DFT results

Compound; Space group; System; Method; Remark; Result
ZrIrSb; F4̄3m, cubic; temperature: 300, mass of: Sb, mass: 74.9; Boltzmann equation in r2SCAN, with Sb's mass set to 74.9; -; "r2SCAN Boltzmann-transport lattice thermal conductivity κ_lat at room temperature, averaged over x, y and z, with the mass of one element artificially changed 21.33 W m-1 K-1; largest principal value of the r2SCAN BTE lattice thermal conductivity tensor at room temperature with the mass of one element artificially altered 21.33 W m-1 K-1; κ_lat along the lowest-conductivity axis (T = 300 K, BTE, r²SCAN, mass of one atomic species changed) 21.33 W m-1 K-1; lattice thermal conductivity anisotropy κ_max/κ_min at room temperature with one element's mass changed (BTE, r2SCAN) 1.00; r2SCAN BTE isotope-pure κ_ph at room temperature, averaged over directions, with one element assigned a different mass 22.37 W m-1 K-1; average frequency-normalised phonon broadening at room temperature from Boltzmann transport in r2SCAN with a modified mass for one element 0.33 %"
NaAgGa₂O₄; I4̄, tetragonal; temperature: 300, mass of: Ag, mass: 23.0; Boltzmann equation in r2SCAN, with Ag's mass set to 23; -; "r2SCAN Boltzmann-transport lattice thermal conductivity κ_lat at room temperature, averaged over x, y and z, with the mass of one element artificially changed 5.80 W m-1 K-1; largest principal value of the r2SCAN BTE lattice thermal conductivity tensor at room temperature with the mass of one element artificially altered 5.95 W m-1 K-1; κ_lat along the lowest-conductivity axis (T = 300 K, BTE, r²SCAN, mass of one atomic species changed) 5.51 W m-1 K-1; lattice thermal conductivity anisotropy κ_max/κ_min at room temperature with one element's mass changed (BTE, r2SCAN) 1.08; r2SCAN BTE isotope-pure κ_ph at room temperature, averaged over directions, with one element assigned a different mass 5.82 W m-1 K-1; average frequency-normalised phonon broadening at room temperature from Boltzmann transport in r2SCAN with a modified mass for one element 3.00 %"
Gd₂SnI₂; R3̄m, rhombohedral; temperature: 300, mass of: Sn, mass: 12.0; Boltzmann equation in r2SCAN+rVV10, with Sn's mass set to 12; without scattering by spins; "r2SCAN Boltzmann-transport lattice thermal conductivity κ_lat at room temperature, averaged over x, y and z, with the mass of one element artificially changed 3.72 W m-1 K-1; largest principal value of the r2SCAN BTE lattice thermal conductivity tensor at room temperature with the mass of one element artificially altered 5.13 W m-1 K-1; κ_lat along the lowest-conductivity axis (T = 300 K, BTE, r²SCAN, mass of one atomic species changed) 0.89 W m-1 K-1; lattice thermal conductivity anisotropy κ_max/κ_min at room temperature with one element's mass changed (BTE, r2SCAN) 5.77; r2SCAN BTE isotope-pure κ_ph at room temperature, averaged over directions, with one element assigned a different mass 3.76 W m-1 K-1; a-axis lattice thermal conductivity κ_lat at room temperature with mass substitution on one element (r2SCAN, phonon BTE) 5.13 W m-1 K-1"
CuZn₂GaTe₄; I4̄2m, tetragonal; temperature: 300, mass of: Te, mass: 79.0; Boltzmann equation in r2SCAN, with Te's mass set to 79; -; "r2SCAN Boltzmann-transport lattice thermal conductivity κ_lat at room temperature, averaged over x, y and z, with the mass of one element artificially changed 9.92 W m-1 K-1; largest principal value of the r2SCAN BTE lattice thermal conductivity tensor at room temperature with the mass of one element artificially altered 10.15 W m-1 K-1; κ_lat along the lowest-conductivity axis (T = 300 K, BTE, r²SCAN, mass of one atomic species changed) 9.80 W m-1 K-1; lattice thermal conductivity anisotropy κ_max/κ_min at room temperature with one element's mass changed (BTE, r2SCAN) 1.04; r2SCAN BTE isotope-pure κ_ph at room temperature, averaged over directions, with one element assigned a different mass 10.10 W m-1 K-1; average frequency-normalised phonon broadening at room temperature from Boltzmann transport in r2SCAN with a modified mass for one element 1.37 %"
CdSb₄O₉; P2/c, monoclinic; temperature: 300, mass of: Sb, mass: 209.0; Boltzmann equation in r2SCAN, with Sb's mass set to 209; -; "r2SCAN Boltzmann-transport lattice thermal conductivity κ_lat at room temperature, averaged over x, y and z, with the mass of one element artificially changed 2.47 W m-1 K-1; largest principal value of the r2SCAN BTE lattice thermal conductivity tensor at room temperature with the mass of one element artificially altered 3.30 W m-1 K-1; κ_lat along the lowest-conductivity axis (T = 300 K, BTE, r²SCAN, mass of one atomic species changed) 2.00 W m-1 K-1; lattice thermal conductivity anisotropy κ_max/κ_min at room temperature with one element's mass changed (BTE, r2SCAN) 1.65; r2SCAN BTE isotope-pure κ_ph at room temperature, averaged over directions, with one element assigned a different mass 2.48 W m-1 K-1; average frequency-normalised phonon broadening at room temperature from Boltzmann transport in r2SCAN with a modified mass for one element 2.72 %"
orthorhombic Cu₂ZnSiSe₄; -; temperature: 300, mass of: Si, mass: 72.6; Boltzmann equation in r2SCAN, with Si's mass set to 72.6; -; "r2SCAN Boltzmann-transport lattice thermal conductivity κ_lat at room temperature, averaged over x, y and z, with the mass of one element artificially changed 5.46 W m-1 K-1; largest principal value of the r2SCAN BTE lattice thermal conductivity tensor at room temperature with the mass of one element artificially altered 6.04 W m-1 K-1; κ_lat along the lowest-conductivity axis (T = 300 K, BTE, r²SCAN, mass of one atomic species changed) 4.76 W m-1 K-1; lattice thermal conductivity anisotropy κ_max/κ_min at room temperature with one element's mass changed (BTE, r2SCAN) 1.27; r2SCAN BTE isotope-pure κ_ph at room temperature, averaged over directions, with one element assigned a different mass 5.50 W m-1 K-1; average frequency-normalised phonon broadening at room temperature from Boltzmann transport in r2SCAN with a modified mass for one element 2.20 %"
AlGeO₃; P3̄1m, trigonal; temperature: 300, grain: 20, mass of: Al, mass: 69.7; Boltzmann equation in r2SCAN, with Al's mass set to 69.7; -; "r2SCAN Boltzmann-transport lattice thermal conductivity κ_lat at room temperature, averaged over x, y and z, with the mass of one element artificially changed 40.19 W m-1 K-1; largest principal value of the r2SCAN BTE lattice thermal conductivity tensor at room temperature with the mass of one element artificially altered 47.27 W m-1 K-1; κ_lat along the lowest-conductivity axis (T = 300 K, BTE, r²SCAN, mass of one atomic species changed) 26.04 W m-1 K-1; lattice thermal conductivity anisotropy κ_max/κ_min at room temperature with one element's mass changed (BTE, r2SCAN) 1.82; r2SCAN BTE isotope-pure κ_ph at room temperature, averaged over directions, with one element assigned a different mass 40.95 W m-1 K-1; average frequency-normalised phonon broadening at room temperature from Boltzmann transport in r2SCAN with a modified mass for one element 0.82 %"
CdAlBiTe; R3m, rhombohedral; temperature: 300, mass of: Al, mass: 115.0; Boltzmann equation in r2SCAN, with Al's mass set to 115; -; "r2SCAN Boltzmann-transport lattice thermal conductivity κ_lat at room temperature, averaged over x, y and z, with the mass of one element artificially changed 6.50 W m-1 K-1; largest principal value of the r2SCAN BTE lattice thermal conductivity tensor at room temperature with the mass of one element artificially altered 6.77 W m-1 K-1; κ_lat along the lowest-conductivity axis (T = 300 K, BTE, r²SCAN, mass of one atomic species changed) 5.96 W m-1 K-1; lattice thermal conductivity anisotropy κ_max/κ_min at room temperature with one element's mass changed (BTE, r2SCAN) 1.14; r2SCAN BTE isotope-pure κ_ph at room temperature, averaged over directions, with one element assigned a different mass 6.56 W m-1 K-1; average frequency-normalised phonon broadening at room temperature from Boltzmann transport in r2SCAN with a modified mass for one element 1.30 %"
CsPd₂O₃; R3̄m, rhombohedral; temperature: 300, mass of: Cs, mass: 23.0; Boltzmann equation in r2SCAN, with Cs's mass set to 23; -; "r2SCAN Boltzmann-transport lattice thermal conductivity κ_lat at room temperature, averaged over x, y and z, with the mass of one element artificially changed 11.60 W m-1 K-1; largest principal value of the r2SCAN BTE lattice thermal conductivity tensor at room temperature with the mass of one element artificially altered 15.83 W m-1 K-1; κ_lat along the lowest-conductivity axis (T = 300 K, BTE, r²SCAN, mass of one atomic species changed) 3.16 W m-1 K-1; lattice thermal conductivity anisotropy κ_max/κ_min at room temperature with one element's mass changed (BTE, r2SCAN) 5.00; r2SCAN BTE isotope-pure κ_ph at room temperature, averaged over directions, with one element assigned a different mass 12.25 W m-1 K-1; average frequency-normalised phonon broadening at room temperature from Boltzmann transport in r2SCAN with a modified mass for one element 1.08 %"
BeSnSb₂; I4̄2d, tetragonal; temperature: 300, mass of: Be, mass: 24.3; Boltzmann equation in r2SCAN+rVV10, with Be's mass set to 24.3; -; "r2SCAN Boltzmann-transport lattice thermal conductivity κ_lat at room temperature, averaged over x, y and z, with the mass of one element artificially changed 18.39 W m-1 K-1; largest principal value of the r2SCAN BTE lattice thermal conductivity tensor at room temperature with the mass of one element artificially altered 19.12 W m-1 K-1; κ_lat along the lowest-conductivity axis (T = 300 K, BTE, r²SCAN, mass of one atomic species changed) 16.94 W m-1 K-1; lattice thermal conductivity anisotropy κ_max/κ_min at room temperature with one element's mass changed (BTE, r2SCAN) 1.13; r2SCAN BTE isotope-pure κ_ph at room temperature, averaged over directions, with one element assigned a different mass 18.96 W m-1 K-1; average frequency-normalised phonon broadening at room temperature from Boltzmann transport in r2SCAN with a modified mass for one element 0.43 %"
HfAsTe; Immm; temperature: 300, mass of: As, mass: 150.0; Boltzmann equation in r2SCAN, with As's mass set to 150; "without scattering by electrons; metallic, and in good metals electrons carry most of the heat; the lattice part leaves out scattering by electrons, so may be too high"; "r2SCAN Boltzmann-transport lattice thermal conductivity κ_lat at room temperature, averaged over x, y and z, with the mass of one element artificially changed 12.07 W m-1 K-1; largest principal value of the r2SCAN BTE lattice thermal conductivity tensor at room temperature with the mass of one element artificially altered 14.26 W m-1 K-1; κ_lat along the lowest-conductivity axis (T = 300 K, BTE, r²SCAN, mass of one atomic species changed) 9.59 W m-1 K-1; lattice thermal conductivity anisotropy κ_max/κ_min at room temperature with one element's mass changed (BTE, r2SCAN) 1.49; r2SCAN BTE isotope-pure κ_ph at room temperature, averaged over directions, with one element assigned a different mass 12.61 W m-1 K-1; a-axis lattice thermal conductivity κ_lat at room temperature with mass substitution on one element (r2SCAN, phonon BTE) 14.26 W m-1 K-1"
ilmenite-type MgGeO₃; -; temperature: 300, mass of: Mg, mass: 6.9; Boltzmann equation in r2SCAN, with Mg's mass set to 6.9; -; "r2SCAN Boltzmann-transport lattice thermal conductivity κ_lat at room temperature, averaged over x, y and z, with the mass of one element artificially changed 20.87 W m-1 K-1; largest principal value of the r2SCAN BTE lattice thermal conductivity tensor at room temperature with the mass of one element artificially altered 22.54 W m-1 K-1; κ_lat along the lowest-conductivity axis (T = 300 K, BTE, r²SCAN, mass of one atomic species changed) 17.54 W m-1 K-1; lattice thermal conductivity anisotropy κ_max/κ_min at room temperature with one element's mass changed (BTE, r2SCAN) 1.29; r2SCAN BTE isotope-pure κ_ph at room temperature, averaged over directions, with one element assigned a different mass 21.46 W m-1 K-1; average frequency-normalised phonon broadening at room temperature from Boltzmann transport in r2SCAN with a modified mass for one element 1.09 %"
Cu2HgSiTe3S; Cm; temperature: 300, mass of: S, mass: 127.6; Boltzmann equation in r2SCAN, with S's mass set to 127.6; -; "r2SCAN Boltzmann-transport lattice thermal conductivity κ_lat at room temperature, averaged over x, y and z, with the mass of one element artificially changed 0.93 W m-1 K-1; largest principal value of the r2SCAN BTE lattice thermal conductivity tensor at room temperature with the mass of one element artificially altered 1.04 W m-1 K-1; κ_lat along the lowest-conductivity axis (T = 300 K, BTE, r²SCAN, mass of one atomic species changed) 0.75 W m-1 K-1; lattice thermal conductivity anisotropy κ_max/κ_min at room temperature with one element's mass changed (BTE, r2SCAN) 1.40; r2SCAN BTE isotope-pure κ_ph at room temperature, averaged over directions, with one element assigned a different mass 0.95 W m-1 K-1; average frequency-normalised phonon broadening at room temperature from Boltzmann transport in r2SCAN with a modified mass for one element 4.11 %"
CaSnGeO₅; P1̄, triclinic; temperature: 300, mass of: Sn, mass: 72.6; Boltzmann equation in r2SCAN, with Sn's mass set to 72.6; -; "r2SCAN Boltzmann-transport lattice thermal conductivity κ_lat at room temperature, averaged over x, y and z, with the mass of one element artificially changed 3.25 W m-1 K-1; largest principal value of the r2SCAN BTE lattice thermal conductivity tensor at room temperature with the mass of one element artificially altered 3.71 W m-1 K-1; κ_lat along the lowest-conductivity axis (T = 300 K, BTE, r²SCAN, mass of one atomic species changed) 2.50 W m-1 K-1; lattice thermal conductivity anisotropy κ_max/κ_min at room temperature with one element's mass changed (BTE, r2SCAN) 1.48; r2SCAN BTE isotope-pure κ_ph at room temperature, averaged over directions, with one element assigned a different mass 3.27 W m-1 K-1; average frequency-normalised phonon broadening at room temperature from Boltzmann transport in r2SCAN with a modified mass for one element 3.43 %"
OsSbSe; P2₁/c, monoclinic; temperature: 300, mass of: Se, mass: 109.0; Boltzmann equation in r2SCAN, with Se's mass set to 109; -; "r2SCAN Boltzmann-transport lattice thermal conductivity κ_lat at room temperature, averaged over x, y and z, with the mass of one element artificially changed 21.62 W m-1 K-1; largest principal value of the r2SCAN BTE lattice thermal conductivity tensor at room temperature with the mass of one element artificially altered 24.04 W m-1 K-1; κ_lat along the lowest-conductivity axis (T = 300 K, BTE, r²SCAN, mass of one atomic species changed) 19.97 W m-1 K-1; lattice thermal conductivity anisotropy κ_max/κ_min at room temperature with one element's mass changed (BTE, r2SCAN) 1.20; r2SCAN BTE isotope-pure κ_ph at room temperature, averaged over directions, with one element assigned a different mass 23.06 W m-1 K-1; average frequency-normalised phonon broadening at room temperature from Boltzmann transport in r2SCAN with a modified mass for one element 0.19 %"
YIn₃N₄; Cm, monoclinic; temperature: 300, mass of: N, mass: 23.1; Boltzmann equation in r2SCAN, with N's mass set to 23.1; -; "r2SCAN Boltzmann-transport lattice thermal conductivity κ_lat at room temperature, averaged over x, y and z, with the mass of one element artificially changed 41.55 W m-1 K-1; largest principal value of the r2SCAN BTE lattice thermal conductivity tensor at room temperature with the mass of one element artificially altered 48.32 W m-1 K-1; κ_lat along the lowest-conductivity axis (T = 300 K, BTE, r²SCAN, mass of one atomic species changed) 35.34 W m-1 K-1; lattice thermal conductivity anisotropy κ_max/κ_min at room temperature with one element's mass changed (BTE, r2SCAN) 1.37; r2SCAN BTE isotope-pure κ_ph at room temperature, averaged over directions, with one element assigned a different mass 41.71 W m-1 K-1; average frequency-normalised phonon broadening at room temperature from Boltzmann transport in r2SCAN with a modified mass for one element 0.40 %"
stannite Cu2HgGeTe4; I-42m; temperature: 300, mass of: Hg, mass: 112.4; Boltzmann equation in r2SCAN+rVV10, with Hg's mass set to 112.4; without scattering by electrons; "r2SCAN Boltzmann-transport lattice thermal conductivity κ_lat at room temperature, averaged over x, y and z, with the mass of one element artificially changed 3.48 W m-1 K-1; largest principal value of the r2SCAN BTE lattice thermal conductivity tensor at room temperature with the mass of one element artificially altered 3.75 W m-1 K-1; κ_lat along the lowest-conductivity axis (T = 300 K, BTE, r²SCAN, mass of one atomic species changed) 2.94 W m-1 K-1; lattice thermal conductivity anisotropy κ_max/κ_min at room temperature with one element's mass changed (BTE, r2SCAN) 1.28; r2SCAN BTE isotope-pure κ_ph at room temperature, averaged over directions, with one element assigned a different mass 3.52 W m-1 K-1; a-axis lattice thermal conductivity κ_lat at room temperature with mass substitution on one element (r2SCAN, phonon BTE) 3.75 W m-1 K-1"
AuScO₂; P6₃/mmc, hexagonal; temperature: 300, mass of: Au, mass: 63.5; Boltzmann equation in r2SCAN, with Au's mass set to 63.5; -; "r2SCAN Boltzmann-transport lattice thermal conductivity κ_lat at room temperature, averaged over x, y and z, with the mass of one element artificially changed 22.61 W m-1 K-1; largest principal value of the r2SCAN BTE lattice thermal conductivity tensor at room temperature with the mass of one element artificially altered 33.16 W m-1 K-1; κ_lat along the lowest-conductivity axis (T = 300 K, BTE, r²SCAN, mass of one atomic species changed) 17.33 W m-1 K-1; lattice thermal conductivity anisotropy κ_max/κ_min at room temperature with one element's mass changed (BTE, r2SCAN) 1.91; r2SCAN BTE isotope-pure κ_ph at room temperature, averaged over directions, with one element assigned a different mass 22.62 W m-1 K-1; average frequency-normalised phonon broadening at room temperature from Boltzmann transport in r2SCAN with a modified mass for one element 1.45 %"
ZnBe₃Se₄; R3m, rhombohedral; temperature: 300, mass of: Be, mass: 8.1; Boltzmann equation in r2SCAN, with Be's mass set to 8.1; -; "r2SCAN Boltzmann-transport lattice thermal conductivity κ_lat at room temperature, averaged over x, y and z, with the mass of one element artificially changed 27.20 W m-1 K-1; largest principal value of the r2SCAN BTE lattice thermal conductivity tensor at room temperature with the mass of one element artificially altered 31.68 W m-1 K-1; κ_lat along the lowest-conductivity axis (T = 300 K, BTE, r²SCAN, mass of one atomic species changed) 18.25 W m-1 K-1; lattice thermal conductivity anisotropy κ_max/κ_min at room temperature with one element's mass changed (BTE, r2SCAN) 1.74; r2SCAN BTE isotope-pure κ_ph at room temperature, averaged over directions, with one element assigned a different mass 31.94 W m-1 K-1; average frequency-normalised phonon broadening at room temperature from Boltzmann transport in r2SCAN with a modified mass for one element 0.50 %"
orthorhombic Ba₂SiO₄; Pnma, orthorhombic; temperature: 300, mass of: Ba, mass: 87.6; Boltzmann equation in r2SCAN, with Ba's mass set to 87.6; -; "r2SCAN Boltzmann-transport lattice thermal conductivity κ_lat at room temperature, averaged over x, y and z, with the mass of one element artificially changed 1.32 W m-1 K-1; largest principal value of the r2SCAN BTE lattice thermal conductivity tensor at room temperature with the mass of one element artificially altered 1.46 W m-1 K-1; κ_lat along the lowest-conductivity axis (T = 300 K, BTE, r²SCAN, mass of one atomic species changed) 1.16 W m-1 K-1; lattice thermal conductivity anisotropy κ_max/κ_min at room temperature with one element's mass changed (BTE, r2SCAN) 1.25; r2SCAN BTE isotope-pure κ_ph at room temperature, averaged over directions, with one element assigned a different mass 1.33 W m-1 K-1; average frequency-normalised phonon broadening at room temperature from Boltzmann transport in r2SCAN with a modified mass for one element 4.65 %"
Ga₄GeAs₂Te; I4̄2m, tetragonal; temperature: 300, mass of: Te, mass: 77.2; Boltzmann equation in r2SCAN+rVV10, with Te's mass set to 77.2; -; "r2SCAN Boltzmann-transport lattice thermal conductivity κ_lat at room temperature, averaged over x, y and z, with the mass of one element artificially changed 19.04 W m-1 K-1; largest principal value of the r2SCAN BTE lattice thermal conductivity tensor at room temperature with the mass of one element artificially altered 19.66 W m-1 K-1; κ_lat along the lowest-conductivity axis (T = 300 K, BTE, r²SCAN, mass of one atomic species changed) 17.81 W m-1 K-1; lattice thermal conductivity anisotropy κ_max/κ_min at room temperature with one element's mass changed (BTE, r2SCAN) 1.10; r2SCAN BTE isotope-pure κ_ph at room temperature, averaged over directions, with one element assigned a different mass 19.52 W m-1 K-1; average frequency-normalised phonon broadening at room temperature from Boltzmann transport in r2SCAN with a modified mass for one element 0.68 %"
ordered Mg₀.₈Zn₀.₂Se; I4̄, tetragonal; temperature: 300, mass of: Zn, mass: 112.4; Boltzmann equation in r2SCAN+rVV10, with Zn's mass set to 112.4; -; "r2SCAN Boltzmann-transport lattice thermal conductivity κ_lat at room temperature, averaged over x, y and z, with the mass of one element artificially changed 9.45 W m-1 K-1; largest principal value of the r2SCAN BTE lattice thermal conductivity tensor at room temperature with the mass of one element artificially altered 9.68 W m-1 K-1; κ_lat along the lowest-conductivity axis (T = 300 K, BTE, r²SCAN, mass of one atomic species changed) 8.99 W m-1 K-1; lattice thermal conductivity anisotropy κ_max/κ_min at room temperature with one element's mass changed (BTE, r2SCAN) 1.08; r2SCAN BTE isotope-pure κ_ph at room temperature, averaged over directions, with one element assigned a different mass 9.95 W m-1 K-1; average frequency-normalised phonon broadening at room temperature from Boltzmann transport in r2SCAN with a modified mass for one element 0.75 %"
HgBeSe₂; I4̄2d, tetragonal; temperature: 300, mass of: Hg, mass: 112.4; Boltzmann equation in r2SCAN, with Hg's mass set to 112.4; -; "r2SCAN Boltzmann-transport lattice thermal conductivity κ_lat at room temperature, averaged over x, y and z, with the mass of one element artificially changed 2.14 W m-1 K-1; largest principal value of the r2SCAN BTE lattice thermal conductivity tensor at room temperature with the mass of one element artificially altered 2.24 W m-1 K-1; κ_lat along the lowest-conductivity axis (T = 300 K, BTE, r²SCAN, mass of one atomic species changed) 1.95 W m-1 K-1; lattice thermal conductivity anisotropy κ_max/κ_min at room temperature with one element's mass changed (BTE, r2SCAN) 1.15; r2SCAN BTE isotope-pure κ_ph at room temperature, averaged over directions, with one element assigned a different mass 2.16 W m-1 K-1; average frequency-normalised phonon broadening at room temperature from Boltzmann transport in r2SCAN with a modified mass for one element 3.00 %"
BiScO₄; P2/c, monoclinic; temperature: 300, mass of: Bi, mass: 50.9; Boltzmann equation in r2SCAN, with Bi's mass set to 50.9; -; "r2SCAN Boltzmann-transport lattice thermal conductivity κ_lat at room temperature, averaged over x, y and z, with the mass of one element artificially changed 14.23 W m-1 K-1; largest principal value of the r2SCAN BTE lattice thermal conductivity tensor at room temperature with the mass of one element artificially altered 15.19 W m-1 K-1; κ_lat along the lowest-conductivity axis (T = 300 K, BTE, r²SCAN, mass of one atomic species changed) 13.39 W m-1 K-1; lattice thermal conductivity anisotropy κ_max/κ_min at room temperature with one element's mass changed (BTE, r2SCAN) 1.13; r2SCAN BTE isotope-pure κ_ph at room temperature, averaged over directions, with one element assigned a different mass 14.24 W m-1 K-1; average frequency-normalised phonon broadening at room temperature from Boltzmann transport in r2SCAN with a modified mass for one element 1.18 %"
Sr₂Ca₂As₂O; I4/mmm, tetragonal; temperature: 300, mass of: Sr, mass: 40.1; Boltzmann equation in r2SCAN+rVV10, with Sr's mass set to 40.1; -; "r2SCAN Boltzmann-transport lattice thermal conductivity κ_lat at room temperature, averaged over x, y and z, with the mass of one element artificially changed 5.25 W m-1 K-1; largest principal value of the r2SCAN BTE lattice thermal conductivity tensor at room temperature with the mass of one element artificially altered 5.98 W m-1 K-1; κ_lat along the lowest-conductivity axis (T = 300 K, BTE, r²SCAN, mass of one atomic species changed) 3.79 W m-1 K-1; lattice thermal conductivity anisotropy κ_max/κ_min at room temperature with one element's mass changed (BTE, r2SCAN) 1.58; r2SCAN BTE isotope-pure κ_ph at room temperature, averaged over directions, with one element assigned a different mass 5.28 W m-1 K-1; average frequency-normalised phonon broadening at room temperature from Boltzmann transport in r2SCAN with a modified mass for one element 1.42 %"
ordered GeSe₀.₅S₀.₅; Pmc2₁, orthorhombic; temperature: 300, mass of: S, mass: 79.0; Boltzmann equation in r2SCAN+rVV10, with S's mass set to 79; -; "r2SCAN Boltzmann-transport lattice thermal conductivity κ_lat at room temperature, averaged over x, y and z, with the mass of one element artificially changed 4.86 W m-1 K-1; largest principal value of the r2SCAN BTE lattice thermal conductivity tensor at room temperature with the mass of one element artificially altered 9.58 W m-1 K-1; κ_lat along the lowest-conductivity axis (T = 300 K, BTE, r²SCAN, mass of one atomic species changed) 1.50 W m-1 K-1; lattice thermal conductivity anisotropy κ_max/κ_min at room temperature with one element's mass changed (BTE, r2SCAN) 6.37; r2SCAN BTE isotope-pure κ_ph at room temperature, averaged over directions, with one element assigned a different mass 5.04 W m-1 K-1; average frequency-normalised phonon broadening at room temperature from Boltzmann transport in r2SCAN with a modified mass for one element 1.10 %"
hexagonal La2O2S; P-3m1; temperature: 300, grain: 20, mass of: S, mass: 8.0; Boltzmann equation in r2SCAN, with S's mass set to 8; -; "r2SCAN Boltzmann-transport lattice thermal conductivity κ_lat at room temperature, averaged over x, y and z, with the mass of one element artificially changed 11.26 W m-1 K-1; largest principal value of the r2SCAN BTE lattice thermal conductivity tensor at room temperature with the mass of one element artificially altered 12.35 W m-1 K-1; κ_lat along the lowest-conductivity axis (T = 300 K, BTE, r²SCAN, mass of one atomic species changed) 9.07 W m-1 K-1; lattice thermal conductivity anisotropy κ_max/κ_min at room temperature with one element's mass changed (BTE, r2SCAN) 1.36; r2SCAN BTE isotope-pure κ_ph at room temperature, averaged over directions, with one element assigned a different mass 11.26 W m-1 K-1; average frequency-normalised phonon broadening at room temperature from Boltzmann transport in r2SCAN with a modified mass for one element 1.90 %"
chalcopyrite-type ZnSiP₂; -; temperature: 300, mass of: Si, mass: 72.6; Boltzmann equation in r2SCAN, with Si's mass set to 72.6; -; "r2SCAN Boltzmann-transport lattice thermal conductivity κ_lat at room temperature, averaged over x, y and z, with the mass of one element artificially changed 41.79 W m-1 K-1; largest principal value of the r2SCAN BTE lattice thermal conductivity tensor at room temperature with the mass of one element artificially altered 42.43 W m-1 K-1; κ_lat along the lowest-conductivity axis (T = 300 K, BTE, r²SCAN, mass of one atomic species changed) 41.47 W m-1 K-1; lattice thermal conductivity anisotropy κ_max/κ_min at room temperature with one element's mass changed (BTE, r2SCAN) 1.02; r2SCAN BTE isotope-pure κ_ph at room temperature, averaged over directions, with one element assigned a different mass 43.75 W m-1 K-1; average frequency-normalised phonon broadening at room temperature from Boltzmann transport in r2SCAN with a modified mass for one element 0.82 %"
wurtsalt ZnZrN₂; P3m1, trigonal; temperature: 300, mass of: N, mass: 4.0; Boltzmann equation in r2SCAN, with N's mass set to 4; -; "r2SCAN Boltzmann-transport lattice thermal conductivity κ_lat at room temperature, averaged over x, y and z, with the mass of one element artificially changed 9.88 W m-1 K-1; largest principal value of the r2SCAN BTE lattice thermal conductivity tensor at room temperature with the mass of one element artificially altered 10.47 W m-1 K-1; κ_lat along the lowest-conductivity axis (T = 300 K, BTE, r²SCAN, mass of one atomic species changed) 8.69 W m-1 K-1; lattice thermal conductivity anisotropy κ_max/κ_min at room temperature with one element's mass changed (BTE, r2SCAN) 1.21; r2SCAN BTE isotope-pure κ_ph at room temperature, averaged over directions, with one element assigned a different mass 10.29 W m-1 K-1; average frequency-normalised phonon broadening at room temperature from Boltzmann transport in r2SCAN with a modified mass for one element 2.40 %"
ordered Hf₀.₅Zr₀.₅O₂; P2₁/c, monoclinic; temperature: 300, grain: 20, mass of: Hf, mass: 91.2; Boltzmann equation in r2SCAN, with Hf's mass set to 91.2; -; "r2SCAN Boltzmann-transport lattice thermal conductivity κ_lat at room temperature, averaged over x, y and z, with the mass of one element artificially changed 17.22 W m-1 K-1; largest principal value of the r2SCAN BTE lattice thermal conductivity tensor at room temperature with the mass of one element artificially altered 21.20 W m-1 K-1; κ_lat along the lowest-conductivity axis (T = 300 K, BTE, r²SCAN, mass of one atomic species changed) 15.06 W m-1 K-1; lattice thermal conductivity anisotropy κ_max/κ_min at room temperature with one element's mass changed (BTE, r2SCAN) 1.41; r2SCAN BTE isotope-pure κ_ph at room temperature, averaged over directions, with one element assigned a different mass 17.38 W m-1 K-1; average frequency-normalised phonon broadening at room temperature from Boltzmann transport in r2SCAN with a modified mass for one element 1.95 %"
ordered Mg₀.₁₂₅Zn₀.₈₇₅O; P3m1, trigonal; temperature: 300, mass of: Mg, mass: 40.1; Boltzmann equation in r2SCAN, with Mg's mass set to 40.1; -; "r2SCAN Boltzmann-transport lattice thermal conductivity κ_lat at room temperature, averaged over x, y and z, with the mass of one element artificially changed 32.98 W m-1 K-1; largest principal value of the r2SCAN BTE lattice thermal conductivity tensor at room temperature with the mass of one element artificially altered 37.23 W m-1 K-1; κ_lat along the lowest-conductivity axis (T = 300 K, BTE, r²SCAN, mass of one atomic species changed) 30.85 W m-1 K-1; lattice thermal conductivity anisotropy κ_max/κ_min at room temperature with one element's mass changed (BTE, r2SCAN) 1.21; r2SCAN BTE isotope-pure κ_ph at room temperature, averaged over directions, with one element assigned a different mass 36.06 W m-1 K-1; average frequency-normalised phonon broadening at room temperature from Boltzmann transport in r2SCAN with a modified mass for one element 0.85 %"
BeCdSi₂As₄; I4̄, tetragonal; temperature: 300, mass of: Cd, mass: 65.4; Boltzmann equation in r2SCAN, with Cd's mass set to 65.4; -; "r2SCAN Boltzmann-transport lattice thermal conductivity κ_lat at room temperature, averaged over x, y and z, with the mass of one element artificially changed 21.79 W m-1 K-1; largest principal value of the r2SCAN BTE lattice thermal conductivity tensor at room temperature with the mass of one element artificially altered 23.03 W m-1 K-1; κ_lat along the lowest-conductivity axis (T = 300 K, BTE, r²SCAN, mass of one atomic species changed) 19.31 W m-1 K-1; lattice thermal conductivity anisotropy κ_max/κ_min at room temperature with one element's mass changed (BTE, r2SCAN) 1.19; r2SCAN BTE isotope-pure κ_ph at room temperature, averaged over directions, with one element assigned a different mass 22.24 W m-1 K-1; average frequency-normalised phonon broadening at room temperature from Boltzmann transport in r2SCAN with a modified mass for one element 0.50 %"